Simulation summary

1. bare (0001) face of ruthenium, reaction [C2H3O2]* + Ru(tmm)(CO)3 → [C2H3O2]Ru(tmm)(CO)2* + CO (Ru(tmm)(CO)3 = tricarbonyl(trimethylenemethane)ruthenium) at a full inhibitor layer of acetic acid (bound by AcOH → C2H3O2* + ½ H2; 7.6 per nm²), less one molecule per cell,, A = 1.57 nm² per cell: r2SCAN+rVV10 (remark: an unconfirmed saddle) Ru–O distance of the forming or breaking bond in the activated complex 2.69 Å, Ru–C distance of the forming or breaking bond in the activated complex 2.69 Å
2. amorphous SiO2 with 4.1 OH per nm², reaction Ru(tmm)(CO)3 → Ru(tmm)(CO)2* + CO (Ru(tmm)(CO)3 = tricarbonyl(trimethylenemethane)ruthenium) at a full inhibitor layer of CF3COOH (bound by CF3COOH + OH* → C2O2F3* + H2O; 3.4 per nm²), 1.45 nm² cell: r2SCAN+rVV10 (remark: an unconfirmed saddle; one patch of a glass that a learned potential made; the slab has a lower form) Ru–O distance of the forming or breaking bond in the activated complex 3.29 Å, Ru–C distance of the forming or breaking bond in the activated complex 3.24 Å